La4Ni3O8 (space group Fmmm), P substituting for O (site 1 of 3), 1 in 16 by DFT (r2SCAN) (remark: doubtful: the cells may be in different spin or electronic states, so their differences needn't come from the stated change) => net spin moment of the cell 4.823 μB